Simulation summary

Formula	Symmetry	Case	Theory	Remark	Result	experimental value
CN2OSe2	P212121	-	r2SCAN+D3(BJ)	-	unit-cell parameter a 4.430 Å; lattice constant b 9.121 Å; lattice parameter c 10.79 Å; mass density 3.259 g cm⁻³; nearest-neighbor distance averaged over all atoms 1.530 Å; shortest bond length from C to its first coordination sphere 1.165 Å	-
C	C2/m	-	HSE06	-	average electron effective mass 0.42 m0	C (diamond, Fd-3m): electron mass = 0.386 m_e (single crystal, conductivity, time-resolved cyclotron resonance)
Na2SnS2Te	Imm2	-	r2SCAN	-	E_f -0.88 eV/atom	-
MnFe	Cmmm	-2.4% biaxial strain in the (010) plane	HSE12s	doubtful: the run may have ended in a false, metastable or unconverged electronic or spin state	density of states within about 0.2 eV of the Fermi energy 0.336 states/eV per atom; spin polarisation near the Fermi level -43.60 %; largest single-site spin moment (m_max) 3.619 μ_B	-
C5H4N2O3Se2	P-1	-	rVV10	-	mean atomic volume 11.7 Å³/atom	-
MgCu2SiTe3S	Pc	-	TASK	doubtful	hole eff. mass (directional harmonic avg.) 0.618 m0	-
Zr2TaMn3	P4/mmm	-	WC	-	density of states within about 0.2 eV of the Fermi energy 0.929 states/eV per atom; spin polarisation near the Fermi level -19.52 %	-
Mg2Zn2TeS3	Cm	-	PBEsol	-	calculated Eg^dir 1.538 eV	-